1. monoclinic ZrO2 (P21/c), La on Zr's site next to Ti on Zr's site, charge -2, spin 1/2, about C1 symmetry, nucleus: O with 3 Zr at 2.14 to 2.25 Å and 1 Ti at 2.17 Å, 2.17 Å from the atom with the most spin: DD-PBE0 on HSE06 geometries ¹⁷O hyperfine coupling (Axx + Ayy + Azz)/3 2.35 MHz, ¹⁷O dipolar hyperfine coupling T (A∥ = a_iso + 2T) -2.30 MHz, CQ(¹⁷O) -0.52 MHz, atomic spin population (Voronoi partitioning) 0.020 electrons
2. ordered Hf0.5Zr0.5O2 (Pc), interstitial O adjacent to a W-for-Hf substitution, polar orthorhombic phase, Hf and Zr in alternate (001) planes, charge +1, spin 1/2, about C1 symmetry, nucleus: O with 1 Hf at 1.97 Å and 2 Zr at 2.01 to 2.08 Å, 2.48 Å from the atom with the most spin: r²SCAN on HSE06 geometries (remark: this charge is never the stable one; in a test radical the isotropic part was over 25% off the all-electron value) ¹⁷O hyperfine coupling (Axx + Ayy + Azz)/3 -3.50 MHz, ¹⁷O dipolar hyperfine coupling T (A∥ = a_iso + 2T) -2.84 MHz
3. α-aluminum(III) oxide (R-3c), Ni-for-Al substitution, charge 0, spin 1/2, about C1 symmetry, nucleus: O with 3 Al at 1.88 to 2.00 Å and 1 Ni at 1.89 Å, 1.89 Å from the atom with the most spin: DD-PBE0 on HSE06 geometries ¹⁷O hyperfine coupling (Axx + Ayy + Azz)/3 2.01 MHz, ¹⁷O dipolar hyperfine coupling T (A∥ = a_iso + 2T) 6.35 MHz, CQ(¹⁷O) -4.95 MHz, atomic spin population (Voronoi partitioning) -0.047 electrons
4. monoclinic HfO2 (P21/c), Sc on Hf's site, charge +1, spin 1, about C1 symmetry, nucleus: O with 3 Hf at 2.05 to 2.20 Å, 4.03 Å from the atom with the most spin: DD-PBE0 on HSE06 geometries (remark: a lower, rearranged state exists) ¹⁷O hyperfine coupling (Axx + Ayy + Azz)/3 -9.22 MHz, ¹⁷O dipolar hyperfine coupling T (A∥ = a_iso + 2T) -8.96 MHz, CQ(¹⁷O) -2.21 MHz, atomic spin population (Voronoi partitioning) 0.105 electrons
5. beta-gallium sesquioxide, Zn-for-Ga substitution adjacent to a Mg-for-Ga substitution, charge -1, spin 1/2, on the Ga site with 4 O at a mean 1.84 Å and the Ga site with 6 O at a mean 2.00 Å, about C1 symmetry, nucleus: O with 3 Ga at 1.86 to 1.99 Å, 2.53 Å from the atom with the most spin: PBEsol on HSE06 geometries ¹⁷O hyperfine coupling (Axx + Ayy + Azz)/3 -20.3 MHz, ¹⁷O dipolar hyperfine coupling T (A∥ = a_iso + 2T) -26.0 MHz, CQ(¹⁷O) 3.04 MHz, atomic spin population (Voronoi partitioning) 0.162 electrons
6. hexagonal La2O3 (P-3m1), Hf on La's site next to a vacancy of O, charge -2, spin 3/2, on the O site with 4 La at a mean 2.39 Å, about C3v symmetry, nucleus: O with 4 La at 2.35 to 2.42 Å, 2.39 Å from the atom with the most spin, mean of 6 alike: r²SCAN on HSE06 geometries (remark: the ground state is unsure; in a test radical the isotropic part was over 25% off the all-electron value) ¹⁷O hyperfine coupling (Axx + Ayy + Azz)/3 -1.21 MHz, ¹⁷O dipolar hyperfine coupling T (A∥ = a_iso + 2T) -0.72 MHz
7. rutile GeO2 (P42/mnm), Cu on Ge's site, charge -2, spin 1/2, about C2h symmetry, nucleus: O with 3 Ge at 1.87 to 1.90 Å, 4.44 Å from the atom with the most spin, mean of 4 alike: hybrid DFT (HSE06) ¹⁷O hyperfine coupling (Axx + Ayy + Azz)/3 -1.39 MHz, ¹⁷O dipolar hyperfine coupling T (A∥ = a_iso + 2T) -0.51 MHz, CQ(¹⁷O) 8.19 MHz, nuclear quadrupole coupling asymmetry η 0.15, atomic spin population (Voronoi partitioning) 0.002 electrons, atomic p spin population ρp (PAW sphere) 0.002 electrons
8. rocksalt magnesium monoxide, H at an interstitial site adjacent to a F-for-O substitution, charge +1, spin 1/2, about C3v symmetry, nucleus: O with 1 H at 1.92 Å and 6 Mg at 2.08 to 2.16 Å, 1.92 Å from the atom with the most spin, mean of 3 alike: PBEsol on HSE06 geometries (remark: this charge is never the stable one) ¹⁷O hyperfine coupling (Axx + Ayy + Azz)/3 -70.4 MHz, ¹⁷O dipolar hyperfine coupling T (A∥ = a_iso + 2T) -21.4 MHz, CQ(¹⁷O) -1.04 MHz, atomic spin population (Voronoi partitioning) 0.133 electrons
9. alpha-quartz silicon(IV) oxide, Na at an interstitial site adjacent to a Ga-for-Si substitution, charge +1, spin 1/2, about C1 symmetry, nucleus: O with 1 Si at 1.60 Å and 1 Ga at 1.78 Å, 2.73 Å from the atom with the most spin: DD-PBE0 on HSE06 geometries (remark: HSE06, which gave the structure, may spread the hole too far) ¹⁷O hyperfine coupling (Axx + Ayy + Azz)/3 -6.90 MHz, ¹⁷O dipolar hyperfine coupling T (A∥ = a_iso + 2T) -8.09 MHz, CQ(¹⁷O) -5.29 MHz, atomic spin population (Voronoi partitioning) 0.041 electrons
10. B4 zinc monoxide, Os-for-Zn substitution, charge +1, spin 3/2, about Cs symmetry, nucleus: O with 3 Zn at 1.95 to 2.07 Å and 1 Os at 1.96 Å, 1.96 Å from the atom with the most spin, mean of 2 alike: DD-PBE0 on HSE06 geometries (remark: the ground state is unsure) ¹⁷O hyperfine coupling (Axx + Ayy + Azz)/3 -10.4 MHz, ¹⁷O dipolar hyperfine coupling T (A∥ = a_iso + 2T) 3.84 MHz, atomic spin population (Voronoi partitioning) 0.191 electrons